PuSi [Pnma] by MACE-MPA-0 (machine-learned potential) → heat of formation -0.56 eV atom⁻¹
RhAuCu4 [Pmmm] by DFT-r2SCAN → heat of formation 0.02 eV atom⁻¹